crystal & functional & ΔE‡ for insertion [kJ mol⁻¹] & energy of reaction [kJ mol⁻¹] & S–T splitting of the inserting fragment [kJ mol⁻¹] \\
\hline
the insertion of Al(NH2) into H3Si-SiH3 & CCSD(T) at the basis limit & 121.69 & -96.83 & 251.27 \\
the insertion of SiH(OH) into H3Si-SiH2Cl & CCSD(T) at the basis limit & 21.83 & -168.59 & 169.08 \\